We ran PBEsol on GaNO4 [I-4, no. 82] (remark: doubtful) and found that its reciprocal of the direction-averaged inverse hole effective mass is 2.829 m₀.